Simulation summary

α-cristobalite SiO2(101) slab terminated by 2.4 Me3SiO and 2.4 OH groups per nm² of surface, Si atom (in F2Si; bonded to 2 F, and to C and Si of the surface) of reacted SiF2 (turned into CH3F2Si (with CH3 from the slab, on Si)), adsorbed at a surface density of 0.61 × 10¹⁴ per cm²; r2SCAN+rVV10 (remark: one of several forms of this termination; other products may be lower); shortest Si–F bond length: 1.60 Å; distance from Si to its farthest bonded F neighbor: 1.62 Å; Si(adsorbate)-C(surface) bond distance: 1.84 Å; bond length from adsorbate Si to surface Si: 2.37 Å; height above the topmost non-hydrogen atom of the adsorbate-free surface: -1.2 Å